| Formula | System | Functional | Remark | ⁹¹Zr isotropic hyperfine coupling constant [MHz] |
|---|---|---|---|---|
| zircon (ZrSiO₄) | oxygen-site vacancy paired with a substitutional fluorine impurity at the oxygen site (VO–FO), charge -2, spin 1/2, about Cs symmetry, nucleus: Zr with 7 O at 2.23 to 2.79 Å and 1 Si at 2.52 Å, with the most spin | r2SCAN on HSE06 geometries | hardly checked against measurements for such a metal; much of the isotropic part may be the PAW potential's error; the isotropic part is numerically unsure by about 3 MHz; the orbital term is left out, and may be large; the isotropic part lacks core polarization; in a test radical the isotropic part was over 25% off the all-electron value | 69.2 |